Calculated properties

cyclo[C(CH3)(SiH3)CHCHCHCH]* → cyclo[C(CH3)(SiH2)CHCHCHCH]* + H* on Si-terminated PtSi(011) (b < a < c) / r²SCAN+rVV10//rev-vdW-DF2 (remark: the same calculation in rev-vdW-DF2 missed its lab check; the barrier may be too low, as DFT didn't follow the whole path) / activation barrier from the adsorbed reactant 0.34 eV / energy of the transition state relative to the gas-phase reactant -1.85 eV
N(CH3)2* dissociation to CH3NCH2* and H* on C54-phase TiSi2(131) with mixed Si/Ti termination (indexed with a < b < c) / r²SCAN+rVV10//rev-vdW-DF2 (remark: the same calculation in rev-vdW-DF2 missed its lab check) / activation barrier from the adsorbed reactant 1.05 eV